crystal; space group; system; method; remark; result
H-decorated V_O near the interface between SiO2 and the polar GaN surfaces; -; depth 5.8 Å in a-SiO2 from interface 1 with the Ga face (0001) of GaN; HSE06; "one site in one model; the passivant doesn't stay bonded at the defect; the defect moves or rebonds away from this site; this method missed its lab check"; (+3/+1) charge transition level above the VBM of GaN 1.96 eV
bare AlAs(110); -; neutral In atom on Al's site, surface supercell of 1.36 nm²; r2SCAN+rVV10; this method missed its lab check; "surface segregation energy from the 6th atomic layer, negative if favorable -0.34 eV; segregation energy from the 6th to the 2nd atomic layer, negative if favorable -0.05 eV; E_seg (layer 6 → layer 3), negative if favorable -0.03 eV; segregation energy to the 4th atomic layer from the 6th (negative = energetically favored) 0.00 eV"
Ta; P42/mnm; interstitial boron atom, ground-state configuration, B adjacent to 7 Ta; r2SCAN; -; "B Bader charge -1.54 e; QTAIM atomic basin volume of B 11.4 Å³"
perovskite BaTiO3 with 4 Bi for Ba and 4 Sc for Ti in 8 formula units; -; one quasi-random cell, stress-free, space group Cc; HSE06 on r2SCAN+rVV10 geometries; not checked against measurements; computed bandgap 4.5 eV
α-cristobalite SiO2(101) with 4.9 single silanols per nm²; -; "C atom (in C2H7NOSb; bonded to 3 H and N; C-N 1.47 Å) of the adsorbed product of the step O-Sb(NMe2)2* + H2O → O-Sb(NMe2)(OH)* + HNMe2 (earlier: Sb(NMe2)3 binds at O-H and loses NMe2 as HNMe2), coverage 0.61 per nm²"; r2SCAN ΔSCF on r2SCAN+rVV10 geometries; "its lab check passed, but had no case like this; the product may have lower forms; less sure, as electrons probably drifted into a level that the hole pulls down"; binding energy Eb of the carbon 1s level with respect to the vacuum level of the surface without adsorbates (calibrated to one measured line) 291.87 eV
amorphous Ga-Zn oxide (Ga:Zn = 2:1); -; "Ga atom (neighbours O at 1.82, 1.86 and 1.87 Å; nearest metal Ga at 2.80 Å; 1.78 Å from the defect) at an O vacancy with one H 3.6 Å away (charge 0; as H on metal; the missing O was bonded to 2 Ga and 1 Zn; the metals nearest to the vacant site are Ga at 1.6 Å, Ga at 1.8 Å, Zn at 2.1 Å, Ga at 3.2 Å and Ga at 3.3 Å)"; HSE06 on r2SCAN geometries; "not checked against measurements; a learned potential made the glass; this method's Ga and In couplings were 30 to 70% too small in two measured radicals; the isotropic part lacks core polarization; this form is never the stable one in HSE06"; "⁶⁹Ga Fermi-contact hyperfine constant 805 MHz; gallium-69 principal hyperfine value of least magnitude 750 MHz; principal ⁶⁹Ga hyperfine coupling constant of intermediate magnitude 751 MHz; principal ⁶⁹Ga HFCC (largest in magnitude) 913 MHz"
reconstructed variant of F-bearing amorphous Al2O3; -; recoil ejection of AlF from the surface, single trajectory, recoil energy 18.28 eV, whole AlF group kicked along the outward surface normal, 3 Al–O bonds to the surface, group's Al atom 1.40 Å below the topmost atom, 1.11 nm² cell, 0 K; r2SCAN molecular dynamics; a learned potential made the glass; displacement of the most displaced slab atom as the departing AlF clears the surface 0.83 Å
CN4Si2; Aea2; iron atom occupying a silicon lattice site, using elemental reference phases for the atomic chemical potentials; HSE06; "a hybrid suits this metal reservoir poorly; not checked against measurements"; "formation energy with the Fermi level at midgap 2.99 eV; most stable charge state with the Fermi level at midgap -1 e; E_f(q = +1, EF = E_VBM) 4.93 eV; E_f(q = 0, EF = E_VBM) 5.00 eV; E_f(q = -1, EF = E_VBM) 5.88 eV; E_f(q = -2, EF = E_VBM) 9.71 eV"
α-AlF3(01-12) at its sixfold site; -; reaction Al* + 3 F* + 2 HI(g) → Al vacancy + AlFI2(g) + 2 HF(g) at a top Al atom (originally bonded to 6 F), 1.92 nm² cell; r2SCAN+rVV10; this method missed its lab check on which materials etch; overall ΔE per removed atom 6.40 eV
amorphous oxide with a metal composition of In:Ga:Zn = 10:1:1; -; "O atom (bonded to 4 In; 2.83 Å from the defect) at an O vacancy holding one H (charge -1; as H on metal; the missing O was bonded to 3 In and 1 Ga; nearest metals In at 1.8 Å, Ga at 1.9 Å, In at 2.4 Å, In at 2.8 Å and In at 3.4 Å)"; r2SCAN; "such values missed their lab check; a learned potential made the glass; it may ionize in a larger cell; metals trap two of the electrons, and in HSE06 such forms are almost never as stable as charge +1"; "NQCC C_Q for ¹⁷O 2.51 MHz; asymmetry parameter η of the electric field gradient tensor 0.46"
beta-Ga2O3; C2/m; zinc atom occupying a gallium lattice site adjacent to an interstitial hydrogen atom, Ga site type: 4 × O at mean 1.84 Å, spin polarization 1 μB at q = +1 and 0 μB at q = 0; DD-r2SCAN; "the host also self-traps holes; such values missed their lab check"; "vertical transition energy for radiative hole capture, initial charge state 0 0.23 eV; optical ionization energy (vertical) for hole detrapping from charge +1 2.85 eV"
Si(100)-(2×1)-H phase with all dimers doubly occupied as H–Si–Si–H; -; "gain peak (mostly the Si-H stretch of SiH bonded to three Si; the higher in wavenumber of 2 such) in the infrared difference spectrum (after less before, reacting groups only, field normal to the surface, 20 cm-1 line width) of the step Si-H* + CoCp2 → Si-C5H5* + CoH(C5H5), simulation cell of 1.2 nm²"; r2SCAN+rVV10; "not checked against measurements; the product may have lower forms"; IR intensity gain per cell, expressed as a single line of equal peak height 12 km/mol
C2H4(ads) → CH2CH(ads) + H(ads) on RuAl(110) with mixed Al/Ru termination; -; -; rev-vdW-DF2; this method missed its lab check; "forward barrier Ea,fwd, referenced to the adsorbed reactant 0.25 eV; ETS relative to the gas-phase reactant -1.12 eV"
monoclinic (P21/c) Hf0.5Zr0.5O2 with Ca on 6.25% of the cation sites and compensating vacancies on 3.12% of the O sites; -; clamped to the polar phase's (001) plane at 0% biaxial strain, in its own lowest orientation, one quasi-random Hf15Zr15Ca2O62 cell; r2SCAN+rVV10; not checked against measurements; energy difference from the polar Pca2_1 film, E − E_film(Pca2_1) -19.8 meV per formula unit
AuCu3; Pm-3m; cleavage along the (111) plane, AuCu₃-type structure, d = 2.16 Å at the cleavage plane, both halves Cu+Au-terminated; r2SCAN; -; "unrelaxed E_sep (opening δ = 1.05 Å) 1.599 J/m^2; unrelaxed E_sep (opening δ = 1.4 Å) 1.972 J/m^2; unrelaxed E_sep (opening δ = 1.9 Å) 2.306 J/m^2; unrelaxed E_sep (opening δ = 2.6 Å) 2.537 J/m^2; unrelaxed E_sep (opening δ = 3.6 Å) 2.643 J/m^2; rigid separation energy in the large-separation limit 2.674 J/m^2"
a-InGaZnO4 terminated by OH at an areal density of 6.9 nm⁻²; -; band of the antisymmetric C-H stretch of CH3 bonded to C (4 modes per cell) at the reacting site before the step O-AlMe(OiPr)* + H2O → O-Al(OH)(OiPr)* + CH4 (earlier: AlMe2(OiPr) monomer binds at O-H and loses Me as CH4), simulation cell of 1.2 nm²; rev-vdW-DF2; one small patch, and a learned potential made the glass; average length of the stretching bonds 1.102 Å
an extra Br atom in amorphous W2N; -; mean over cells, without zero-point energy; RPBE on rescaled r2SCAN geometries; "not checked against measurements; a site's energy may be too low, if the glass itself settled; the glass itself settled at a saddle, which makes this unsure; a most stable site has a host atom moved to another place, and a lower one may have been missed; an unconverged hop may be higher; leaves out a cell with no converged saddle; for H in metallic glasses such barriers are mostly above the measured ones; a learned potential made the glass"; energy barrier to diffusion E_diff 4.30 eV
Cl in-diffusion saddle point at the (111)-oriented Rh surface; -; 1.8 chlorine atoms per square nanometre, between its most stable site on the surface and its most stable site 2.15 to 4.3 Å down; rev-vdW-DF2; the saddle leads to a state with a displaced host atom; "nearest-neighbor Cl–Rh distance 2.17 Å; net Bader charge of Cl -0.34 e"
hexagonal La2O3; P-3m1; Cu on La's site, charge -1, spin 1/2, about Cs symmetry, nucleus: O with 1 Cu at 2.12 Å and 5 La at 2.63 to 2.94 Å, 2.12 Å from the atom with the most spin; DD-PBE0 on HSE06 geometries; -; "¹⁷O isotropic hyperfine coupling constant -37.3 MHz; anisotropic ¹⁷O hyperfine coupling constant b (A∥ = a + 2b) -17.6 MHz; electric quadrupole interaction constant eQV_zz/h of O-17 -3.58 MHz; spin density integrated over the atom's Voronoi cell 0.105 electrons"
hafnon (HfO4Si); -; aluminum atom occupying a silicon lattice site adjacent to a titanium atom occupying a hafnium lattice site, charge +1, spin 1, about C1 symmetry, nucleus: O with 1 Si at 1.65 Å, 1 Hf at 2.18 Å and 1 Ti at 2.29 Å, 4.03 Å from the atom with the most spin; PBEsol on HSE06 geometries; -; "¹⁷O isotropic hyperfine coupling constant -22.7 MHz; anisotropic ¹⁷O hyperfine coupling constant b (A∥ = a + 2b) -25.1 MHz; spin density integrated over the atom's Voronoi cell 0.320 electrons"
rhombohedral Bi2Se3; R-3m; Ni on Bi's site; r2SCAN+rVV10; -; "N_unpaired (q = -1) 2; Ni site-projected magnetic moment inside the PAW augmentation sphere, defect charge -1 1.39 μB"
substitutional P on the Ir site in amorphous Ir45Ta55; -; averaged over sites; r2SCAN; a learned potential made the glass; "net Bader charge of P -0.90 e; Bader region volume of the P atom 16.1 Å³; P magmom 0 μB; shortest P–X distance (X = any atom) 2.47 Å"
HfO2; Pca21; C on O's site next to a vacancy of O, charge +3, spin 1/2, on the O site with 3 Hf at a mean 2.10 Å and the O site with 4 Hf at a mean 2.18 Å, about C1 symmetry, nucleus: C with 1 O at 1.40 Å and 3 Hf at 2.20 to 2.50 Å, part of the defect and with the most spin; HSE06; the electron may be partly the host's own; "A(¹³C) principal value (smallest in magnitude) 1.66 MHz; principal ¹³C hyperfine coupling constant of intermediate magnitude -5.89 MHz; A(¹³C) principal value (largest in magnitude) 183 MHz; part of the ¹³C hyperfine constant a_iso due to core-electron spin polarization -71.8 MHz"
As dangling bond (backed by one Al, one Ga and one In) near the interface of Al2O3 on As-terminated In0.5Ga0.5As(001); -; 1.1 Å into the In0.5Ga0.5As from interface 1, the upper As-terminated (001) face of In0.5Ga0.5As against Al2O3, total charge 0, reaction: among the atoms of As• + NH3, a step that breaks As-As and N-H and forms As-H and As-N; RPBE; "one path at one site in one model; not checked against measurements"; "relative energy of the initial state (zero: separated neutral dangling bond and NH3 gas molecule) 0.52 eV; final-state energy, EFS, with the bare neutral dangling bond and NH3 in the gas phase as the energy zero 1.26 eV"